- wurtzite gallium mononitride, Pb substitutional on Ga (Pb_Ga), charge 0, spin 1/2, about C3v symmetry, nucleus: N with 3 Ga at 1.92 to 1.93 Å and 1 Pb at 2.23 Å, 3.66 Å from the atom with the most spin, mean of 3 alike: r2SCAN on HSE06 geometries (remark: in a test radical the isotropic part was over 25% off the all-electron value) isotropic ¹⁴N hyperfine coupling a 53.6 MHz, axial ¹⁴N hyperfine coupling b (A∥ = a + 2b) 8.44 MHz
- (100)-oriented HfF4 surface, ligand transfer F* + TiCl4 → Cl* + TiFCl3, which hands Cl to a top Hf atom (originally bonded to 6 F; already with 2 Cl in place of as many F), cell area 1.52 nm²: rev-vdW-DF2//r2SCAN+rVV10 (remark: not checked against measurements) adsorption energy before reaction (negative if bound) -0.52 eV
- bare α-Al2O3(0001), band of the antisymmetric Al-O stretch of O bonded to three Al and Hf (mixed with the symmetric Hf-O stretch of O bonded to three Al and Hf; Al-O stretch of O bonded to three Al and Hf; one mode per cell) at the reacting site after the step HfCl4 → HfCl3* + Cl*, 1.4 nm² cell: rev-vdW-DF2 (remark: other bonds also changed, which the equation doesn't show; the product may have lower forms) mean length of the stretching bonds 1.815 Å
- cobalt disilicide (space group Fm-3m, cubic), vacancy-Mo pair (Vac_Co–Mo_i), in a hole beside the vacant site: DFT-PBEsol (remark: not checked against measurements) formation energy relative to that of off-center Mo on Co's site -0.45 eV, formation energy relative to that of Mo's most stable site (extreme Co-rich limit, where a native defect costs no energy) 1.18 eV, formation energy relative to that of Mo's most stable site (extreme Si-rich limit, where a native defect costs no energy) 0.32 eV, formation energy relative to that of Mo's most stable site (chemical potentials midway between their two extremes) 0.75 eV
- the gas-phase reaction AlMeCl2(PH3) → AlMeCl2 + PH3: a collision-limit estimate on CCSD(T)//PBE0-D3(BJ) (remark: not checked against measurements) log10 of an upper bound on the high-pressure rate constant in s⁻¹ (200 °C) 11.1, log10 of an upper bound on the high-pressure rate constant in s⁻¹ (300 °C) 12.2, log10 of an upper bound on the high-pressure rate constant in s⁻¹ (400 °C) 13.0
- α-SiO2 (cristobalite) (101) functionalized with 4.9 NH2 groups per nm², etch step (*O)3SiF + HCl(g) → (*O)2SiClF + *OH (HCl breaking the Si-O back bond), in-plane cell area of 1.63 nm²: rev-vdW-DF2//r2SCAN+rVV10 (remark: not checked against measurements; a proton is already shared or passed in the adsorbed state; the surface is metastable, as it has a lower form) adsorption energy before reaction (negative if bound) -0.64 eV
- SiH3Cl* scission to SiH3* + Cl* over Ni-terminated δ-phase Ni2Si (100) (lattice axes b < a < c) carrying 2.9 preadsorbed PF3 per nm², A = 1.05 nm²: RPBE//rev-vdW-DF2 (remark: not checked against measurements; an adsorbed state may be short-lived; it may split as it lands; the layer rearranges into a higher form than its reference, and a lower one may exist) reaction energy (each species adsorbed separately) -0.09 eV
- GeS2 (amorphous), one CO molecule, lowest-energy site in one cell, centered 3.04 Å from the nearest atom of the pristine glass, shortest contact O–S 3.13 Å: r2SCAN+rVV10 (remark: not checked against measurements; a learned potential made the glass) solution energy (from the free gas, negative if bound) -0.15 eV, zero-point correction to the solution energy 0.03 eV
- CH3OH(a) → CH3O(a) + H(a) on Ru(10-15) precovered with 2.2 trimethylenemethane/nm², 1.35 nm² cell, tmm: trimethylenemethane: optB88-vdW//rev-vdW-DF2 (remark: the same calculation in rev-vdW-DF2 missed its lab check on clean surfaces' barriers; the layer rearranges into a lower form than its reference; the layer has a lower arrangement that the search missed; counts from the reactant's rearranged layer; the top may be too high, as its layer is in a higher form than the reactant's; the search may have missed a lower arrangement of the layer) activation barrier from the adsorbed reactant 0.47 eV, reverse activation barrier from the separately adsorbed products 1.36 eV
- GeH(OH)2-GeH3 + H2SO5 reaction in water (Ge–Ge bond oxidation, Ge cluster model), multi-step oxidation pathway, 3 extra explicit waters, 1 mol L⁻¹ pre-associated etchant: r2SCAN-D4/SMD//B3LYP-D4 (remark: this method missed its lab check) Gibbs energy of the product complex relative to the separated reactants (25 °C) -369.6 kJ/mol
- monoclinic zirconium(IV) oxide (space group P2_1/c, monoclinic), Cl-Ca pair (Cl_O–Ca_Zr), charge 0, spin 1/2, on the O site with 3 Zr at a mean 2.09 Å, about C1 symmetry, nucleus: O with 2 Zr at 2.13 to 2.22 Å, 1 Ca at 2.31 Å, 1 Cl at 2.43 Å and 1 O at 2.44 Å, with the most spin: DFT-HSE06 (remark: this charge is never the stable one) principal ¹⁷O hyperfine value (smallest in size) 70.6 MHz, principal ¹⁷O hyperfine value (middle in size) 72.0 MHz, principal ¹⁷O hyperfine value (largest in size) -279 MHz, core-polarization part of the isotropic ¹⁷O hyperfine coupling 100 MHz
- Co monomer on Ir(110): transition-state theory on RPBE with PBEsol's prefactor (remark: the same calculation in r2SCAN+rVV10 missed its lab check on barriers; the prefactor is assumed, and may be tenfold off) rate per path of exchange with a surface atom (25 °C) 1.1e-06 s⁻¹, rate per path of exchange with a surface atom (100 °C) 0.0051 s⁻¹, rate per path of exchange with a surface atom (250 °C) 78 s⁻¹, rate per path of exchange with a surface atom (400 °C) 16000 s⁻¹